First-principles data

Within PET-OMAD-S (machine-learned potential), a Hf-for-Y substitution (Hf_{Y}) (18-fold site) in hexagonal YPd₃AuB (P6/mmm, hexagonal) (1 in 6) is found to have an energy of substitution of 1.46 eV.
Cd6SSe5 (P31m) was studied in HSE06 hybrid DFT, where its theoretical largest spacing between adjacent energy levels near the Fermi level equals 1.616 eV and its theoretical occupied-unoccupied gap equals 1.616 eV.
An I-for-Se substitution (I_{Se}) (site 1 of 4) in hexagonal tantalum diselenide (P6̄m2, hexagonal) (1 in 24) was studied in HSE06+D3(BJ), where its energy of substitution equals 0.00 eV.
Ca2Au4SO7 (P1) (close pair) was studied in DFT (PBEsol), where its pair binding energy (negative = bound) equals -0.449 eV.
A sheet of trigonal HfSeTe (P3̄m1, trigonal) (5 layers) was studied in r2SCAN+D3(BJ), where its conduction band minimum below the vacuum level equals 4.81 eV.
A Co-for-Al substitution (Co_{Al}) in monoclinic Mg₃GaAlN₄ (Cc, monoclinic) (1 in 4) was studied in HLE17, where its theoretical largest spacing between adjacent energy levels near the Fermi level equals 0.764 eV and its theoretical occupied-unoccupied gap equals 0.764 eV.
hexagonal Mg₃Y₂Cu (P6₃/mmc, hexagonal) was studied in SevenNet-0 (machine-learned potential), where its atomic volume equals 23.4 Å³ per atom.
Within DFT (PBEsol), an Ag-for-Pd substitution (Ag_{Pd}) (next to 6 Pd, 1 Pt and 5 Sb) in monoclinic PtPd₃Sb (C2/m, monoclinic) (1 in 18) is found to have an energy of substitution of 0.45 eV.
Within HSE06 hybrid DFT, a tetragonal VMo₄Ge₃(101) slab (I4/mcm, tetragonal) (6.5 Å film) is found to have a DOS near EF (about ±0.2 eV) of 0.414 states/eV per atom.
A neutral Sr vacancy defect (Vac_{Sr}) in tetragonal Sr₂In (I4/mmm, tetragonal) (27-atom cell) was studied in DFT (PBEsol), where its DOS near EF (about ±0.4 eV) equals 0.776 states/eV per atom.
Within HSE06 hybrid DFT, a trigonal HgGeS(112̄0) slab (P3m1, trigonal) (10.7 Å film) is found to have a conduction band minimum below the vacuum level of 4.01 eV.
Within DFT (PBEsol), In substituting for Zn in HfCuZn (P31m) (1 in 9) is found to have an energy of substitution of 0.12 eV.